First-principles data

Within DD-PBE0 on HSE06 geometries, a W dopant on a Si site in 4H-carborundum (4H polytype, charge -1, spin 3/2, on the hexagonal site of Si, about C3v symmetry, nucleus: C with 4 Si at 1.88 to 1.90 Å, 3.6 Å from the atom with the most spin, mean of 3 alike) is found to have an A_iso(¹³C) of 5.96 MHz, a dipolar ¹³C hyperfine coupling constant T (A∥ = a_iso + 2T) of 0.31 MHz and a spin density integrated over the atom's Voronoi cell of 0.006 electrons.